InGaZnO4 (amorphous, quench rate = 3 K/ps), In atom (neighbours O at 2.19, 2.20, 2.20, 2.29 and 2.63 Å; H at 1.76 Å; nearest metal Zn at 3.03 Å; 1.76 Å from the defect) at an O vacancy holding two H (charge 0; as two H on metals; the missing O was bonded to 2 In and 2 Zn; nearest metals In at 2.0 Å, Zn at 2.0 Å, Zn at 2.2 Å, In at 2.7 Å and Ga at 3.3 Å)
functional: LAK ΔSCF on r2SCAN geometries
remark: not checked against measurements; a learned potential made the glass
In 3d BE shift vs. mean In BE of the defect-free film: 0.52 eV

amorphous In-Ga oxide (In:Ga = 2:1), In atom (with a share of the trapped electrons; neighbours O at 2.24, 2.24, 2.27, 2.35 and 2.36 Å; nearest metal In at 2.97 Å; 2.15 Å from the defect) at an O vacancy (charge 0; the missing O was bonded to 4 In; nearest metals In at 1.6 Å, In at 2.2 Å, In at 2.2 Å, In at 2.6 Å and In at 3.6 Å)
functional: HSE06 ΔSCF on r2SCAN geometries
remark: not checked against measurements; a learned potential made the glass
In 3d BE shift vs. mean In BE of the defect-free film: -0.01 eV

bilayer model 2 of a-SiO2 on top of a-InGaZnO4, In atom (bonded to 5 O at 1.99 to 2.39 Å; 4.2 Å from the defect's centre; 1.2 Å into the amorphous InGaZnO4 from the interface) at N on O's site with added H (charge +6; 0.2 Å into the amorphous InGaZnO4 from the interface) in a stack
functional: r2SCAN ΔSCF on HSE06 geometries
remark: atoms' shifts narrowly missed their lab check; one small model of the interface; includes a wider rearrangement of the stack; an unsure alignment; a final state kept from drawing electrons into an empty level
defect-induced shift in the In 3d binding energy of the same atom: 1.35 eV

a-InGaO (In:Ga = 3:1), In atom (neighbours O at 2.07, 2.11, 2.22 and 2.32 Å; H at 1.97 Å; nearest metal In at 3.33 Å; 1.97 Å from the defect) at an O vacancy holding one H (charge -1; as H on metal; the missing O was bonded to 4 In; nearest metals In at 2.0 Å, In at 2.3 Å, In at 2.3 Å, In at 2.3 Å and In at 3.6 Å)
functional: r2SCAN ΔSCF
remark: not checked against measurements; a learned potential made the glass; it may ionize in a larger cell; metals trap two of the electrons, and in HSE06 such forms are almost never as stable as charge +1; without the cell's charged background, about 0.2 eV higher per unit of positive charge
In 3d BE shift vs. mean In BE of the defect-free film: 0.51 eV